{"formula": "(110)-oriented tetragonal yttrium bismuth selenide Y5Bi4Se surface", "sg": "I4/m, #87", "case": "top layer Bi, then Y", "xc": "r2SCAN+rVV10", "E_vac − EF [eV]": 3.5}
{"formula": "HoCd", "sg": "Pm-3m", "case": "(111) surface, ending in Ho over Cd", "xc": "r2SCAN", "E_vac − EF [eV]": 2.7}
{"formula": "AgInSe2", "sg": "P3m1", "case": "(0001) surface, ending in Ag over Se", "xc": "r2SCAN+rVV10", "E_vac − EF [eV]": 4.2}
{"formula": "(001)-oriented tetragonal Ca-Ga compound Ca5Ga3 surface", "sg": "I4/mcm, #140", "case": "top layer Ga, then 2 Ca", "xc": "r2SCAN", "E_vac − EF [eV]": 3.8}
{"formula": "NiSi2", "sg": "Cmce", "case": "(001) surface, ending in Si over 2 Ni", "xc": "r2SCAN", "E_vac − EF [eV]": 4.9, "experiment": "NiSi2 (Fm-3m): work function 5.03 eV"}
{"formula": "(0001)-oriented rhombohedral Fe-Rh-Zn compound Fe3Rh4Zn surface", "sg": "R-3m, #166", "case": "top layer a half layer of Zn, then Rh", "xc": "r2SCAN", "E_vac − EF [eV]": 4.5}
{"formula": "(101)-oriented tetragonal lanthanum palladium germanide LaPd2Ge2 surface", "sg": "I4/mmm, #139", "case": "top layer a half layer of La, then Pd", "xc": "r2SCAN", "E_vac − EF [eV]": 3.1}
{"formula": "(10-14)-oriented hexagonal strontium gallium germanide SrGaGe surface", "sg": "P63/mmc, #194", "case": "top layer GaGe, then GaGe and 4 Sr", "xc": "r2SCAN", "E_vac − EF [eV]": 3.5}
{"formula": "Ru2FeSn", "sg": "Fm-3m", "case": "(111) surface, ending in half a plane of Fe over Ru", "xc": "r2SCAN", "E_vac − EF [eV]": 4.1}
{"formula": "Y2FeGa8", "sg": "P4/mmm", "case": "(101) surface, ending in Ga over Ga and Y", "xc": "r2SCAN", "E_vac − EF [eV]": 4.1}
{"formula": "(001)-oriented tetragonal lanthanum magnesium platinum germanide LaMgPtGe2 surface", "sg": "I-4m2, #119", "case": "top layer a half layer of La, then Ge", "xc": "r2SCAN", "E_vac − EF [eV]": 2.5}
{"formula": "(111)-oriented cubic Nd-Mg-Ir compound Nd4MgIr surface", "sg": "F-43m, #216", "case": "top layer a half layer of Nd, then Nd", "xc": "r2SCAN", "E_vac − EF [eV]": 2.6}